a Sc3RuGa2Al3(10-10) slab in P-62m (22.9 Å slab) was studied in HSEsol, where its work function φ equals 3.69 eV.

Within revTPSS, a Sc dopant on a Mo site (Sc_Mo) in scheelite-type SrMoO4 (1 out of 4) is found to have a total spin magnetic moment of the cell of 3 Bohr magnetons and a highest spin magnetic moment among all atomic sites of 0.540 Bohr magnetons.

Within r2SCAN+SOC, a CaAu2In(10-10) slab in P63/mmc (4.1 Å slab) is found to have a density of states N(E) averaged over approximately E_F ± 0.2 eV of 0.369 states/eV per atom.

a MoRh3Zn2(110) slab in P4/mmm (6.0 Å slab) was studied in DFT-HSE06, where its density of states N(E) averaged over approximately E_F ± 0.2 eV equals 0.473 states/eV per atom.

Ru substituting for Rh in Sr5RhAg2 in P-1 (1 in 4) was studied in DFT-r2SCAN, where its ΔE_sub equals 1.97 eV.

Au substituting for Ni in Hf4NiSi in I422 (1 in 4) was studied in PET-OMat-S (machine-learned potential), where its ΔE_sub equals -0.22 eV.

Within DFT-r2SCAN, Rb4CaCdSn2 in C2/m is found to have a V/N of 45.8 Å³ per atom.

A W dopant on a Hf site (W_Hf) (next to 6 C) in HfZrCN in P3m1 (1 out of 8) was studied in DFT-HSE06, where its ΔE_sub equals 1.60 eV.

Within DFT-HSE06, Mg2Mo3O8 in P63mc (remark: doubtful: it includes the strain energy of another functional's geometry) is found to have a heat of formation of -2.25 eV per atom.

Within DFT-PBEsol, a PuOF(100) slab in P4/nmm (5.9 Å slab) (remark: doubtful) is found to have a density of states N(E) averaged over approximately E_F ± 0.2 eV of 1.536 states/eV per atom and a spin polarization P close to the Fermi level of 100 %.

MgZnAl4O8 in R3m was studied in DFT-r2SCAN, where its a-axis length equals 5.702 Å and its length of lattice vector c equals 14.14 Å.

Within r2SCAN+rVV10, Ba3MnN3 in P63/m (remark: doubtful: the cells may be in different spin or electronic states, so their differences needn't come from the stated change) is found to have a density of states N(E) averaged over approximately E_F ± 0.4 eV of 0.394 states/eV per atom, a spin polarization P close to the Fermi level of 53.60 % and a highest spin magnetic moment among all atomic sites of 1.199 Bohr magnetons.